Computed values

orthorhombic lanthanum thorium beryllium silicide LaThBeSi₃ in Imm2, orthorhombic was studied in r2SCAN+rVV10, where its volume per atom equals 20.1 Å³ per atom.
Within HSE06 hybrid DFT, BaSn(BO3)2 in P312 is found to have a calculated bandgap of 4.60 eV.
Within r2SCAN meta-GGA, orthorhombic potassium indium chloride KInCl₄ in Cmcm, orthorhombic is found to have a heat of formation of -1.67 eV/atom.
tetragonal Zr₃GeO₈ in I4̄2m, tetragonal was studied in r2SCAN meta-GGA, where its D_calc equals 5.97 g/cm^3, its energy relative to competing phases equals 2 meV atom⁻¹ and its cohesive energy equals 6.91 eV/atom.